Simulation summary

a freestanding ZrO2 membrane with (001) faces and 6 cation layers, derived from the polar oIII polymorph (Pca2_1) (polar axis c, at -1.5% biaxial strain, bare, faces named by its polarization as cut) was studied in HSE06 on r2SCAN+rVV10 geometries (remark: not checked against measurements; the film left that phase as it relaxed, and what it became depends on the search), where its (E_slab − N·E_bulk)/(2A), with E_bulk at the same strain as the slab equals 1.220 J m⁻² and its total energy referenced to the zero-strain bulk monoclinic phase (space group P21/c) equals 409.9 meV per cation.